Relaxed structures from a DFT study of an N vacancy near the interface of SiO2 on GaN(1-100)

They can include metastable forms and reference structures, such as a clean host or a free molecule. Learned potentials proposed many of the starting structures, and made any amorphous part.

A reaction's end (Ga80H5N79O70Si35, charge +2), relaxed in r2SCAN:
269
Lattice="12.7344 0 0 0 10.3688 0 -0.7418 0.9081 25.2844" pbc="T T T"
N 10.894 4.703 0.405
Ga 10.906 2.733 0.571
N 4.574 4.841 0.624
Ga 10.935 7.941 0.618
Ga 1.397 8.046 0.582
N 10.855 9.892 0.635
N 1.467 10.033 0.591
Ga 1.409 2.797 0.661
N 7.712 4.611 0.69
N 1.399 4.75 0.653
Ga 7.734 8.021 0.668
Ga 4.597 2.886 0.785
Ga 4.555 8.065 0.787
N 4.625 10.016 0.823
Ga 7.731 2.701 0.926
N 7.7 9.986 0.897
Ga 12.48 5.428 1.43
Ga 12.523 0.244 1.458
Ga 9.336 5.362 1.513
N 12.515 2.192 1.562
Ga 6.172 5.428 1.633
Ga 2.972 5.482 1.57
N 9.344 7.311 1.605
N 12.549 7.377 1.574
Ga 9.349 0.216 1.699
Ga 2.989 0.286 1.671
N 2.983 2.236 1.675
N 9.408 2.158 1.716
N 2.92 7.422 1.667
N 6.163 7.373 1.681
Ga 6.151 0.27 1.823
N 6.114 2.208 1.828
N 12.507 4.792 3.335
Ga 12.513 2.828 3.387
N 2.972 4.816 3.429
N 9.346 4.781 3.408
Ga 9.327 7.979 3.416
Ga 12.533 8.023 3.381
N 12.529 9.979 3.363
Ga 9.364 2.827 3.498
Ga 2.976 2.859 3.483
N 6.153 4.808 3.49
Ga 2.958 8.035 3.472
Ga 6.158 8.006 3.507
N 9.354 9.932 3.519
N 2.966 9.988 3.498
Ga 6.15 2.858 3.593
N 6.15 9.953 3.609
Ga 10.966 0.241 4.341
Ga 1.352 0.263 4.338
Ga 1.352 5.428 4.3
Ga 10.943 5.415 4.303
Ga 7.77 0.237 4.441
Ga 4.543 0.258 4.448
N 1.357 2.213 4.372
N 7.778 2.194 4.447
N 10.963 2.189 4.401
Ga 4.55 5.448 4.388
Ga 7.767 5.427 4.376
N 1.346 7.382 4.4
N 4.536 7.395 4.428
N 7.768 7.374 4.42
N 10.959 7.369 4.36
N 4.537 2.21 4.458
Ga 10.813 8.072 6.109
Ga 1.382 2.814 6.2
Ga 10.922 2.807 6.218
N 1.373 4.806 6.178
N 4.556 4.809 6.239
N 7.765 4.799 6.231
N 10.927 4.798 6.183
Ga 7.738 8.022 6.247
Ga 1.472 8.07 6.162
N 1.361 9.982 6.216
N 10.958 9.972 6.221
Ga 7.76 2.842 6.262
Ga 4.56 2.852 6.266
Ga 4.559 8.03 6.257
N 4.543 9.976 6.276
N 7.763 9.968 6.276
H -0.182 7.423 6.974
Ga 12.517 5.189 7.124
Ga 2.964 5.436 7.144
Ga 2.963 0.258 7.173
N 2.952 2.208 7.151
N 6.164 2.207 7.167
N 9.356 2.205 7.186
N 12.519 2.209 7.16
Ga 6.165 5.432 7.154
Ga 9.345 5.423 7.159
N 2.922 7.395 7.211
N 6.147 7.386 7.175
N 9.39 7.382 7.164
Ga -0.205 10.615 7.16
Ga 6.152 10.62 7.165
Ga 9.348 10.624 7.168
Ga -0.222 2.828 9.004
Ga 2.972 2.853 8.977
Ga 6.169 2.853 8.999
Ga 9.338 2.85 9.03
N -0.216 4.833 8.985
N 2.956 4.812 8.973
N 6.175 4.806 8.994
N 9.361 4.803 8.998
Ga 6.149 8.03 9.017
Ga 9.37 8.045 8.998
N -0.197 9.987 9.005
N 2.959 9.989 8.998
N 6.149 9.978 8.987
N 9.36 9.991 8.995
Ga 2.973 8.053 9.073
Ga -0.153 8.148 9.419
N 1.373 2.203 9.872
N 4.567 2.199 9.87
Ga 1.39 5.46 9.928
Ga 4.568 5.452 9.888
N 7.778 7.373 9.863
Ga 4.564 10.61 9.925
Ga 7.733 10.64 9.891
Ga 10.922 10.644 9.94
N 7.745 2.225 9.957
N 10.935 2.224 9.953
Ga 7.767 5.418 9.95
Ga 10.921 5.417 9.973
N 4.553 7.403 9.983
N 10.956 7.38 9.969
Ga 1.415 10.623 9.971
N 1.434 7.407 10.115
Ga 1.379 2.885 11.667
Ga 4.556 2.856 11.679
N 1.358 4.845 11.726
N 4.56 4.815 11.684
Ga 7.771 8.046 11.661
N 4.531 9.969 11.736
N 7.725 9.99 11.682
N 10.95 9.962 11.739
Ga 7.71 2.845 11.831
Ga 10.942 2.864 11.811
N 7.788 4.787 11.8
N 10.911 4.812 11.81
Ga 10.941 8.016 11.848
N 1.382 9.941 11.776
Ga 4.579 8.037 11.865
Ga 1.444 8.037 12.139
N 2.953 2.235 12.529
N -0.162 2.158 12.623
N 6.25 7.342 12.615
Ga 9.318 10.598 12.621
N 6.09 2.148 12.723
N 9.337 2.16 12.657
Ga 2.99 5.42 12.672
Ga 6.147 5.387 12.669
N 9.311 7.425 12.67
Ga -0.203 10.565 12.727
Ga 2.972 10.632 12.745
Ga 6.136 10.557 12.686
Ga -0.212 5.377 12.78
Ga 9.334 5.441 12.836
N -0.242 7.33 12.935
N 3.101 7.376 13.127
H 9.362 2.435 13.643
Si 2.895 2.869 14.183
O 5.991 4.413 14.188
O 2.874 4.456 14.166
O 6.09 9.54 14.196
O 9.159 9.781 14.207
H 2.88 10.266 14.212
Si 0.033 2.761 14.271
Si 5.763 2.841 14.343
O -0.191 4.344 14.268
Si 6.367 7.968 14.274
Si 9.21 8.187 14.29
O -0.213 9.614 14.284
O 9.473 5.019 14.592
Si 12.151 8.08 14.56
O 1.509 2.294 14.787
O 4.276 2.356 14.825
O 5.209 7.065 14.945
Si 3.635 7.481 14.935
O 7.823 7.597 14.906
O 10.602 7.759 14.959
O 11.642 1.911 15.05
O 6.686 2.136 15.421
O 3.699 8.923 15.701
O 0.169 7.374 15.782
O 2.849 6.444 15.874
Si 9.363 4.695 16.174
O 7.902 4.116 16.508
Si 11.367 2.271 16.608
O 10.389 3.524 16.6
Si 7.284 2.674 16.826
O 8.267 1.45 17.115
O 0.045 2.697 17.25
O 9.622 5.875 17.239
Si 3.901 9.178 17.316
O 10.785 1.007 17.418
Si 0.1 7.591 17.41
Si 2.788 6.417 17.516
O 0.402 9.173 17.575
O 2.795 10.307 17.668
O 1.246 6.59 17.967
O 3.634 7.718 17.983
O 5.296 9.64 18.015
O 6.307 2.912 18.068
Si 9.36 1.049 18.195
O 3.431 5.099 18.183
O 11.474 7.3 18.203
Si 1.434 9.998 18.495
Si 10.116 6.531 18.629
Si 0.428 2.509 18.811
O 9.025 9.996 18.799
O 0.809 0.972 19.088
O 1.633 3.482 19.119
O 8.927 7.487 19.149
O 9.393 2.215 19.321
O 4.142 2.773 19.349
Si 3.108 4.002 19.347
Si 5.728 2.54 19.521
Si 5.632 9.838 19.621
O 11.924 2.941 19.732
O 1.819 9.003 19.683
Si 8.548 8.88 19.848
O 6.043 1.008 19.88
O 10.437 5.578 19.923
O 6.937 8.964 20.064
Si 10.583 2.379 20.413
O 4.309 9.528 20.527
O 6.358 3.432 20.728
O 3.167 4.622 20.83
Si 2.908 8.749 20.827
O 10.898 0.897 20.948
O 3.267 7.193 20.875
O 8.161 5.325 21.153
O 5.481 5.853 21.225
O 9.422 9.081 21.218
Si 9.76 5.059 21.309
O 10.076 3.476 21.48
Si 6.68 4.796 21.525
Si 3.878 5.874 21.513
O 12.06 8.966 21.769
Si 10.717 9.895 21.779
O 2.071 9.119 22.154
O 10.346 5.748 22.697
Si 0.586 9.267 22.777
O 3.483 5.799 23.099
O 0.319 10.857 23.106
O 6.687 4.682 23.157
O 10.538 10.41 23.303
O 2.636 0.886 23.838
O 8.219 11.041 23.817
O 8.269 6.614 23.95
O 5.434 11.07 23.883
Si 9.877 6.463 24.074
O 5.63 6.835 24.142
Si 1.1 1.285 24.237
Si 6.895 5.857 24.233
O 0.544 8.41 24.15
Si 9.755 1.034 24.261
Si 4.036 6.63 24.35
O 10.105 2.598 24.354
O 0.789 2.847 24.353
O 10.453 7.916 24.356
H 7.049 8.734 24.448
Si 6.867 1.173 24.528
Si 4.037 1.305 24.485
O 4.084 2.899 24.535
O 3.464 8.106 24.518
O 6.964 2.745 24.653
H 0.694 5.997 24.97

A reaction's end (Ga80H5N79O70Si35, charge +2), relaxed in r2SCAN:
269
Lattice="12.7344 0 0 0 10.3688 0 -0.7418 0.9081 25.2844" pbc="T T T"
N 10.894 4.709 0.407
Ga 10.905 2.739 0.571
N 4.571 4.847 0.623
Ga 10.935 7.947 0.627
Ga 1.395 8.052 0.588
N 10.854 9.897 0.636
N 1.465 10.039 0.59
Ga 1.407 2.803 0.66
N 7.712 4.618 0.69
N 1.397 4.756 0.656
Ga 7.737 8.026 0.674
Ga 4.593 2.891 0.781
Ga 4.548 8.07 0.794
N 4.621 10.021 0.821
Ga 7.731 2.707 0.924
N 7.699 9.992 0.895
Ga 12.479 5.434 1.438
Ga 12.522 0.249 1.462
Ga 9.337 5.369 1.517
N 12.513 2.197 1.562
Ga 6.17 5.434 1.631
Ga 2.968 5.489 1.576
N 9.346 7.318 1.617
N 12.548 7.384 1.582
Ga 9.348 0.221 1.698
Ga 2.986 0.291 1.671
N 2.981 2.242 1.673
N 9.407 2.164 1.714
N 2.914 7.429 1.679
N 6.161 7.378 1.678
Ga 6.148 0.276 1.819
N 6.111 2.214 1.821
N 12.506 4.797 3.34
Ga 12.513 2.834 3.387
N 2.966 4.822 3.433
N 9.348 4.786 3.412
Ga 9.336 7.986 3.432
Ga 12.534 8.026 3.395
N 12.529 9.985 3.364
Ga 9.367 2.833 3.496
Ga 2.971 2.865 3.481
N 6.151 4.813 3.488
Ga 2.944 8.04 3.492
Ga 6.154 8.01 3.502
N 9.352 9.94 3.518
N 2.964 9.993 3.495
Ga 6.145 2.864 3.585
N 6.147 9.958 3.603
Ga 10.966 0.242 4.343
Ga 1.353 0.263 4.344
Ga 1.348 5.44 4.314
Ga 10.945 5.426 4.31
Ga 7.766 0.241 4.431
Ga 4.54 0.262 4.442
N 1.357 2.22 4.373
N 7.773 2.199 4.436
N 10.963 2.197 4.404
Ga 7.766 5.432 4.37
Ga 4.547 5.453 4.386
N 1.337 7.392 4.428
N 4.537 7.399 4.423
N 7.765 7.377 4.413
N 10.962 7.377 4.379
N 4.536 2.215 4.452
Ga 7.752 2.849 6.243
Ga 10.94 2.847 6.211
Ga 1.375 2.851 6.193
N 1.357 4.828 6.196
N 4.556 4.808 6.236
N 7.766 4.804 6.229
N 10.941 4.824 6.198
Ga 1.389 8.037 6.237
Ga 4.55 8.036 6.249
Ga 7.739 8.024 6.231
Ga 10.896 8.043 6.167
N 1.364 9.976 6.211
N 10.959 9.967 6.215
Ga 4.554 2.853 6.259
N 4.543 9.982 6.27
N 7.758 9.97 6.267
Ga -0.2 0.263 7.126
N 2.944 2.212 7.145
N 12.521 2.209 7.129
Ga 2.961 5.443 7.138
Ga 6.162 5.437 7.144
Ga 9.351 5.433 7.145
Ga 12.515 5.408 7.137
Ga 9.353 10.623 7.13
N 6.164 2.209 7.163
N 9.358 2.202 7.15
N 2.94 7.396 7.203
N 6.147 7.389 7.165
N 9.381 7.39 7.16
Ga 2.955 10.624 7.162
Ga 6.148 10.62 7.156
Ga -0.154 2.772 8.948
Ga 9.267 2.767 8.98
Ga 2.977 2.852 8.967
Ga 6.152 2.856 8.989
N 9.324 4.75 8.978
N -0.204 4.785 8.977
N 2.951 4.809 8.971
N 6.174 4.808 8.989
Ga 6.139 8.024 9.004
Ga -0.086 8.114 9.022
Ga 9.319 8.109 8.953
N -0.19 10.037 8.975
N 2.963 9.979 8.989
N 6.143 9.971 8.979
N 9.35 10.046 8.983
Ga 2.979 8.038 9.058
H 10.998 6.631 9.787
N 7.782 7.374 9.849
N 1.394 2.184 9.879
N 4.565 2.194 9.868
Ga 4.562 5.448 9.882
Ga 7.762 5.42 9.944
Ga 1.384 5.47 9.922
N 10.982 7.632 9.909
Ga 4.557 10.603 9.916
Ga 7.712 10.634 9.89
Ga 10.945 10.647 9.922
N 7.717 2.212 9.964
N 10.934 2.304 9.963
Ga 10.915 4.73 9.987
N 4.556 7.396 9.981
Ga 1.415 10.596 9.959
N 1.403 7.414 10.062
Ga 7.777 8.036 11.649
Ga 4.555 2.849 11.676
Ga 1.392 2.88 11.663
N 1.361 4.841 11.719
N 4.563 4.806 11.678
N 4.534 9.964 11.731
N 7.722 9.977 11.677
N 10.954 10.001 11.735
Ga 7.703 2.842 11.83
N 7.794 4.783 11.791
Ga 10.976 8.055 11.832
N 1.391 9.933 11.767
Ga 10.945 2.774 11.924
N 10.912 4.745 11.862
Ga 4.578 8.03 11.856
Ga 1.43 8.021 12.056
N 2.957 2.227 12.534
N -0.129 2.137 12.65
N 6.256 7.335 12.601
N 9.337 7.423 12.639
Ga 9.306 10.575 12.621
N 6.091 2.141 12.72
N 9.306 2.135 12.693
Ga 2.996 5.419 12.667
Ga 6.145 5.383 12.66
Ga -0.179 10.548 12.73
Ga 6.133 10.549 12.682
Ga 2.973 10.619 12.741
Ga -0.193 5.37 12.781
Ga 9.327 5.443 12.833
N -0.24 7.322 12.911
N 3.098 7.372 13.107
H 9.302 2.399 13.682
Si 2.911 2.866 14.186
O 6.008 4.409 14.179
O 2.884 4.452 14.159
O 6.107 9.53 14.192
O 9.173 9.758 14.206
H 2.882 10.263 14.21
Si 0.062 2.756 14.297
Si 5.776 2.837 14.338
O -0.172 4.337 14.271
Si 6.374 7.957 14.26
Si 9.223 8.163 14.273
O -0.222 9.599 14.281
Si 12.159 8.061 14.548
O 9.471 5.023 14.586
O 1.534 2.292 14.813
O 4.293 2.356 14.828
O 5.209 7.058 14.927
Si 3.635 7.48 14.919
O 7.833 7.571 14.879
O 10.611 7.727 14.943
O 11.659 1.909 15.062
O 6.707 2.136 15.412
O 3.708 8.92 15.689
O 0.178 7.358 15.77
O 2.852 6.442 15.862
Si 9.358 4.701 16.171
O 7.895 4.126 16.505
Si 11.366 2.278 16.615
O 10.377 3.522 16.585
Si 7.286 2.68 16.824
O 8.271 1.461 17.122
O 9.623 5.876 17.238
O 0.037 2.723 17.256
Si 3.906 9.175 17.306
O 10.787 1.014 17.425
Si 0.108 7.584 17.4
Si 2.796 6.413 17.505
O 0.41 9.165 17.559
O 2.798 10.303 17.654
O 1.253 6.584 17.958
O 3.64 7.714 17.972
O 5.299 9.64 18.008
O 6.3 2.917 18.058
Si 9.363 1.059 18.205
O 3.435 5.093 18.171
O 11.481 7.295 18.192
Si 1.437 9.996 18.482
Si 10.12 6.535 18.628
Si 0.431 2.513 18.814
O 9.024 10.008 18.809
O 0.807 0.971 19.064
O 1.641 3.478 19.122
O 8.935 7.498 19.141
O 9.401 2.231 19.323
Si 3.114 4.006 19.345
O 4.147 2.776 19.356
Si 5.734 2.544 19.518
Si 5.634 9.842 19.615
O 11.934 2.94 19.746
O 1.822 9.006 19.673
O 6.053 1.011 19.868
O 10.44 5.585 19.924
Si 8.549 8.884 19.851
O 6.936 8.964 20.059
Si 10.588 2.386 20.422
O 4.307 9.543 20.518
O 6.369 3.437 20.721
O 3.168 4.637 20.822
Si 2.908 8.758 20.823
O 10.891 0.899 20.948
O 3.279 7.206 20.872
O 8.166 5.332 21.153
O 5.486 5.856 21.22
O 9.421 9.08 21.221
Si 9.764 5.069 21.313
O 10.082 3.486 21.486
Si 6.684 4.801 21.524
Si 3.883 5.885 21.511
O 12.059 8.97 21.771
Si 10.715 9.897 21.783
O 2.068 9.127 22.146
O 10.35 5.759 22.698
Si 0.585 9.274 22.778
O 3.484 5.809 23.095
O 0.317 10.864 23.104
O 6.687 4.689 23.155
O 10.537 10.415 23.305
O 2.633 0.89 23.836
O 8.217 11.046 23.816
O 8.27 6.617 23.945
O 5.432 11.074 23.882
Si 9.877 6.471 24.078
O 5.628 6.841 24.142
Si 1.098 1.29 24.237
Si 6.894 5.864 24.232
O 0.546 8.419 24.152
Si 9.753 1.039 24.263
O 10.103 2.603 24.354
O 0.788 2.853 24.352
Si 4.034 6.637 24.351
O 10.451 7.925 24.362
Si 6.866 1.178 24.527
Si 4.034 1.308 24.483
O 4.081 2.903 24.532
O 3.459 8.111 24.523
H 7.061 8.734 24.455
O 6.963 2.751 24.651
H 0.69 6.007 24.974

A reaction's end (Ga80H5N79O70Si35, charge +2), relaxed in HSE06:
269
Lattice="12.7344 0 0 0 10.3688 0 -0.7418 0.9081 25.2844" pbc="T T T"
N 10.894 4.697 0.416
Ga 10.903 2.726 0.578
N 4.573 4.832 0.631
Ga 10.933 7.936 0.626
Ga 1.396 8.045 0.584
N 10.853 9.886 0.642
N 1.464 10.032 0.6
Ga 1.407 2.793 0.669
N 7.712 4.606 0.698
N 1.397 4.746 0.661
Ga 7.73 8.017 0.676
Ga 4.595 2.877 0.791
Ga 4.553 8.055 0.789
N 4.621 10.007 0.828
Ga 7.728 2.694 0.926
N 7.697 9.983 0.904
Ga 12.479 5.425 1.436
Ga 12.52 0.241 1.464
Ga 9.335 5.358 1.517
N 12.512 2.188 1.568
Ga 6.17 5.423 1.635
Ga 2.971 5.477 1.573
N 9.342 7.308 1.61
N 12.549 7.375 1.579
Ga 9.346 0.212 1.701
Ga 2.987 0.282 1.673
N 2.981 2.231 1.68
N 9.403 2.154 1.719
N 2.917 7.418 1.668
N 6.159 7.367 1.686
Ga 6.147 0.266 1.825
N 6.113 2.204 1.831
N 12.506 4.79 3.341
Ga 12.511 2.826 3.391
N 2.971 4.814 3.432
N 9.345 4.779 3.412
Ga 9.326 7.975 3.418
Ga 12.532 8.02 3.385
N 12.528 9.977 3.368
Ga 9.362 2.825 3.5
Ga 2.976 2.856 3.485
N 6.152 4.805 3.493
Ga 2.957 8.031 3.471
Ga 6.157 8.002 3.509
N 9.353 9.93 3.521
N 2.965 9.984 3.5
Ga 6.149 2.855 3.595
N 6.148 9.95 3.61
Ga 10.964 0.239 4.342
Ga 1.351 0.261 4.338
Ga 1.352 5.425 4.303
Ga 10.942 5.413 4.306
Ga 7.768 0.234 4.441
Ga 4.542 0.254 4.448
N 1.357 2.211 4.373
N 7.776 2.192 4.448
N 10.961 2.187 4.402
Ga 4.55 5.444 4.389
Ga 7.766 5.424 4.378
N 1.346 7.381 4.402
N 4.535 7.392 4.429
N 7.767 7.371 4.422
N 10.959 7.367 4.363
N 4.537 2.208 4.459
Ga 10.81 8.074 6.108
Ga 1.385 2.81 6.2
Ga 10.919 2.803 6.217
N 1.373 4.803 6.18
N 4.556 4.807 6.239
N 7.766 4.797 6.232
N 10.926 4.796 6.185
Ga 7.738 8.019 6.247
Ga 1.478 8.073 6.159
N 1.361 9.982 6.216
N 10.957 9.972 6.222
Ga 4.56 2.85 6.266
Ga 7.76 2.84 6.262
Ga 4.559 8.027 6.257
N 4.543 9.973 6.275
N 7.763 9.966 6.276
H -0.184 7.44 6.984
Ga 12.517 5.165 7.125
Ga 2.964 5.435 7.144
Ga 2.964 0.257 7.173
N 2.953 2.207 7.151
N 6.163 2.206 7.166
N 9.355 2.204 7.186
N 12.519 2.211 7.159
Ga 6.165 5.43 7.153
Ga 9.345 5.422 7.159
N 2.921 7.394 7.209
N 6.147 7.384 7.173
N 9.391 7.381 7.163
Ga -0.205 10.614 7.158
Ga 6.151 10.618 7.163
Ga 9.347 10.623 7.166
Ga -0.221 2.825 9.005
Ga 9.338 2.849 9.029
Ga 2.973 2.852 8.977
Ga 6.169 2.851 8.997
N -0.215 4.831 8.985
N 2.957 4.811 8.971
N 6.176 4.805 8.993
N 9.362 4.803 8.998
Ga 6.15 8.028 9.014
Ga 9.371 8.044 8.997
N -0.196 9.987 9.003
N 2.959 9.988 8.996
N 6.15 9.976 8.984
N 9.36 9.99 8.992
Ga 2.974 8.051 9.071
Ga -0.153 8.15 9.419
N 1.375 2.204 9.871
N 4.569 2.199 9.87
N 10.935 2.224 9.949
Ga 7.768 5.416 9.948
Ga 1.391 5.459 9.925
Ga 4.569 5.45 9.886
N 7.779 7.372 9.86
Ga 4.565 10.609 9.921
Ga 7.733 10.639 9.886
Ga 10.923 10.643 9.935
N 7.745 2.224 9.953
Ga 10.921 5.417 9.971
N 4.553 7.402 9.979
N 10.959 7.381 9.966
Ga 1.416 10.623 9.967
N 1.432 7.407 10.11
Ga 1.38 2.885 11.666
Ga 4.559 2.855 11.68
N 1.36 4.846 11.721
N 4.562 4.813 11.68
Ga 7.771 8.045 11.656
N 4.533 9.968 11.73
N 7.725 9.989 11.675
N 10.952 9.961 11.731
Ga 7.712 2.844 11.827
Ga 10.943 2.864 11.807
N 7.79 4.785 11.797
N 10.911 4.812 11.807
Ga 10.942 8.016 11.846
N 1.383 9.939 11.768
Ga 4.582 8.035 11.86
Ga 1.445 8.035 12.132
N 2.954 2.234 12.523
N -0.162 2.157 12.619
N 9.339 2.157 12.647
N 6.252 7.339 12.607
Ga 9.319 10.595 12.61
N 6.094 2.146 12.723
Ga 2.993 5.415 12.668
Ga 6.148 5.384 12.663
N 9.311 7.425 12.662
Ga -0.202 10.564 12.717
Ga 2.973 10.631 12.735
Ga 6.137 10.555 12.678
Ga -0.21 5.377 12.773
Ga 9.335 5.442 12.835
N -0.24 7.33 12.928
N 3.104 7.375 13.114
H 9.365 2.427 13.632
Si 2.896 2.865 14.176
O 2.875 4.448 14.156
O 5.985 4.407 14.176
O 6.093 9.534 14.183
O 9.157 9.778 14.193
H 2.879 10.261 14.207
Si 0.039 2.762 14.265
Si 5.761 2.839 14.341
O -0.182 4.341 14.255
Si 6.369 7.967 14.263
Si 9.208 8.188 14.278
O -0.215 9.612 14.27
O 9.466 5.037 14.595
Si 12.149 8.083 14.551
O 1.511 2.293 14.778
O 4.275 2.351 14.814
O 5.21 7.064 14.93
Si 3.641 7.483 14.92
O 7.823 7.601 14.894
O 10.601 7.764 14.942
O 11.649 1.922 15.05
O 6.672 2.149 15.437
O 3.71 8.919 15.69
O 0.16 7.384 15.778
O 2.847 6.448 15.852
Si 9.357 4.707 16.172
O 7.896 4.13 16.5
Si 11.362 2.285 16.602
O 10.382 3.534 16.585
Si 7.272 2.697 16.834
O 8.251 1.476 17.137
O 0.031 2.709 17.257
O 9.612 5.873 17.252
Si 3.9 9.168 17.307
O 10.771 1.019 17.397
Si 0.097 7.585 17.406
Si 2.786 6.412 17.491
O 0.399 9.16 17.592
O 2.789 10.291 17.647
O 1.247 6.583 17.944
O 3.632 7.707 17.964
O 5.285 9.631 18.019
O 6.303 2.951 18.077
Si 9.36 1.065 18.194
O 3.424 5.093 18.156
O 11.476 7.284 18.198
Si 1.44 9.99 18.492
Si 10.113 6.537 18.633
Si 0.435 2.505 18.809
O 9.028 10.011 18.793
O 0.816 0.969 19.069
O 1.645 3.469 19.107
O 8.934 7.506 19.145
O 9.42 2.221 19.323
Si 3.106 4.021 19.339
O 4.153 2.807 19.378
Si 5.734 2.559 19.528
Si 5.632 9.85 19.617
O 1.845 9.009 19.682
O 11.948 2.936 19.75
Si 8.552 8.898 19.841
O 6.042 1.021 19.855
O 10.431 5.595 19.934
O 6.942 8.985 20.056
Si 10.6 2.387 20.421
O 4.317 9.559 20.536
O 6.379 3.423 20.743
O 3.133 4.673 20.807
Si 2.921 8.775 20.84
O 3.308 7.232 20.92
O 10.903 0.91 20.965
O 8.164 5.324 21.162
O 5.48 5.829 21.233
O 9.425 9.099 21.209
Si 9.762 5.066 21.316
O 10.089 3.488 21.479
Si 6.688 4.79 21.537
Si 3.881 5.884 21.521
O 12.058 8.978 21.775
Si 10.716 9.905 21.784
O 2.065 9.15 22.149
O 10.339 5.746 22.71
Si 0.583 9.28 22.78
O 3.491 5.784 23.105
O 0.31 10.863 23.12
O 6.703 4.685 23.168
O 10.525 10.406 23.308
O 8.213 11.034 23.832
O 2.629 0.885 23.851
O 5.427 11.061 23.894
O 8.272 6.617 23.971
Si 9.877 6.457 24.088
O 0.551 8.42 24.148
Si 1.096 1.285 24.248
Si 6.899 5.857 24.244
O 5.63 6.825 24.154
Si 9.747 1.028 24.271
O 10.096 2.588 24.366
O 0.787 2.844 24.364
Si 4.038 6.615 24.358
O 10.459 7.904 24.374
H 7.035 8.735 24.449
Si 6.86 1.164 24.536
Si 4.032 1.297 24.494
O 4.08 2.888 24.546
O 3.465 8.087 24.527
O 6.952 2.734 24.657
H 0.69 5.988 24.979
